Simulation summary

Calculations on an In atom (with a share of the trapped electrons; neighbours O at 2.15, 2.18, 2.23, 2.53 and 2.65 Å; nearest metal Zn at 3.13 Å; 1.75 Å from the defect) at an O vacancy (charge 0; the missing O was bonded to 2 In and 2 Zn; nearest metals In at 1.6 Å, In at 1.8 Å, Zn at 2.3 Å, Zn at 2.5 Å and Zn at 3.2 Å) in amorphous multicomponent oxide with In, Ga and Zn cations in a mole ratio of 3:1:1 with r2SCAN ΔSCF (remark: not checked against measurements; a learned potential made the glass; includes a lasting rearrangement of the glass) yield a XPS chemical shift ΔE_b of the In 3d level relative to its mean in the defect-free film of -0.07 eV. With HSE06 ΔSCF on r2SCAN geometries, we obtain for an In atom (neighbours O at 2.07, 2.13, 2.18 and 2.19 Å; H at 1.85 Å; nearest metal In at 3.15 Å; 1.85 Å from the defect) at an O vacancy holding two H (charge 0; as two H on metals; the missing O was bonded to 3 In; nearest metals In at 2.0 Å, In at 2.1 Å, In at 2.2 Å, In at 3.3 Å and Zn at 3.3 Å) in indium zinc oxide (amorphous, 5 In per 1 Zn) (remark: not checked against measurements; a learned potential made the glass) a XPS chemical shift ΔE_b of the In 3d level relative to its mean in the defect-free film of 0.46 eV. With LAK ΔSCF on r2SCAN geometries, we obtain for an In atom (neighbours O at 2.11, 2.24, 2.24, 2.33 and 2.38 Å; H at 1.76 Å; nearest metal Zn at 3.13 Å; 1.76 Å from the defect) at interstitial H (charge -1; as H on metal; nearest metals In at 1.8 Å, Zn at 2.7 Å, In at 2.9 Å, In at 3.3 Å and Ga at 3.3 Å) in amorphous multicomponent oxide with In, Ga and Zn cations in a mole ratio of 10:1:1 (remark: not checked against measurements; a learned potential made the glass; the structure isn't a minimum in HSE06; usually not the lowest form at this charge; without the cell's charged background, about 0.2 eV higher per unit of positive charge) a XPS chemical shift ΔE_b of the In 3d level relative to its mean in the defect-free film of -0.01 eV. With r2SCAN ΔSCF, we obtain for the beryllium-sulfur pair (BeIn–SP) in cubic indium(III) phosphide (F-43m) (charge 0, atom: In with 3 P at 2.54 to 2.56 Å and 1 S at 2.64 Å, 2.6 Å from the defect) (remark: such values missed their lab check, which had only other elements; one k-point can split like atoms by about 0.3 eV) a ΔBE(In 3d) vs. defect-free bulk of 0.34 eV, an initial-state In 3d binding-energy shift with respect to the pristine crystal of 0.29 eV and a final-state term of the In 3d CLS (referenced to the defect-free bulk) of 0.05 eV. With HSE06 ΔSCF on r2SCAN geometries, we obtain for an In atom (neighbours O at 2.10, 2.12, 2.15 and 2.23 Å; H at 1.84 Å; nearest metal In at 3.17 Å; 1.84 Å from the defect) at an O vacancy holding two H (charge 0; as two H on metals; the missing O was bonded to 3 In and 1 Zn; nearest metals In at 2.2 Å, Zn at 2.2 Å, In at 2.3 Å, In at 2.5 Å and Ga at 3.2 Å) in amorphous In-Ga-Zn oxide (In:Ga:Zn = 4:1:1) (remark: not checked against measurements; a learned potential made the glass) a XPS chemical shift ΔE_b of the In 3d level relative to its mean in the defect-free film of 0.18 eV. With r2SCAN ΔSCF on HSE06 geometries, we obtain for an In atom (bonded to 4 O at 2.08 to 2.14 Å and 1 Cl at 2.57 Å; bonded to the added Cl; 0.6 Å into the amorphous InGaZnO4 from the interface) at an O vacancy with added Cl (charge +1; 1.5 Å into the amorphous InGaZnO4 from the interface) in a stack of amorphous InGaZnO4 capped with amorphous SiO2 (remark: atoms' shifts narrowly missed their lab check; one small model of the interface; a final state kept from drawing electrons into an empty level) an In 3d core-level shift relative to the same atom in the defect-free structure of 0.84 eV. With r2SCAN ΔSCF, we obtain for an In atom (neighbours O at 2.10, 2.15, 2.15, 2.17, 2.36 and 2.36 Å; nearest metal Ga at 3.00 Å) in amorphous In-Ga-Zn oxide (In:Ga:Zn = 3:2:1) (defect-free, quenched sample 8) (remark: not checked against measurements; a learned potential made the glass) a XPS chemical shift ΔE_b of the In 3d level relative to its mean in the defect-free film of 0.12 eV. Calculations on an In atom (with a share of the trapped electrons; neighbours O at 2.16, 2.19 and 2.28 Å; nearest metal In at 2.95 Å; 2.47 Å from the defect) at interstitial H (charge -1; as a hydroxyl; nearest metals Zn at 2.4 Å, In at 2.5 Å, In at 2.5 Å, Ga at 2.7 Å and Ga at 2.7 Å) in amorphous multicomponent oxide with In, Ga and Zn cations in a mole ratio of 2:3:1 with r2SCAN ΔSCF (remark: not checked against measurements; a learned potential made the glass; metals trap two of the electrons, and in HSE06 such forms are almost never as stable as charge +1; without the cell's charged background, about 0.2 eV higher per unit of positive charge) yield a XPS chemical shift ΔE_b of the In 3d level relative to its mean in the defect-free film of -0.38 eV.